Computed values

| Crystal | System | Theory | Remark | Result |
|---|---|---|---|---|
| reaction Rh(EtCp)(cod)* → Rh(cyclo[C(CHCH3)CHCHCHCH])(cod)* + H* on Rh(211) precovered with 7.3 CO per nm² | 1.78 nm² cell, cod: 1,5-cyclooctadiene | r²SCAN+rVV10//rev-vdW-DF2 | the same calculation in rev-vdW-DF2 missed its lab check on clean surfaces' barriers; the barrier may be too high, as the path starts above the reactants' lowest state; the slab's lower magnetic state isn't used | forward activation barrier from the adsorbed reactant 1.08 eV; energy of the activated complex relative to the reactant in the gas phase -1.66 eV; change in apparent activation energy relative to the clean surface, both measured from the gas phase 1.77 eV |
| MoI₄(ads) → MoI₃(ads) + I(ads) on Mo(110) at a C₂H₅ precoverage of 3.6 nm⁻² | 1.12 nm² cell | r²SCAN+rVV10//rev-vdW-DF2 | the same calculation in rev-vdW-DF2 missed its lab check on clean surfaces' barriers; an adsorbed state may be short-lived; it may split as it lands; the barrier may be too high, as the path starts above the reactants' lowest state; the saddle has no imaginary mode on a rigid slab; the layer rearranges into a higher form than its reference, and a lower one may exist | forward activation barrier from the adsorbed reactant 0.41 eV |
| the reaction IrCl(CO)3* → IrCl(CO)2* + CO* on Ir(111) precovered with 5.8 NH per nm² | 1.03 nm² cell | optB88-vdW//rev-vdW-DF2 | the same calculation in rev-vdW-DF2 missed its lab check on clean surfaces' barriers; a bond is so stretched that an adsorbate may be little more than its pieces; the layer rearranges into a higher form than its reference, and a lower one may exist | forward activation barrier from the adsorbed reactant 0.36 eV |
| the reaction RuCp2* → Ru(cyclo[CCHCHCHCH])(Cp)* + H* on Ru(10-15) precovered with 8.9 O per nm² | 1.69 nm² cell | optB88-vdW//rev-vdW-DF2 | the same calculation in rev-vdW-DF2 missed its lab check on clean surfaces' barriers; the layer rearranges into a higher form than its reference, and a lower one may exist; an adsorbate's ring lies on the surface, and has nearly left its metal; the layer has a lower arrangement that the search missed; the search may have missed a lower arrangement of the layer | forward activation barrier from the adsorbed reactant 0.87 eV |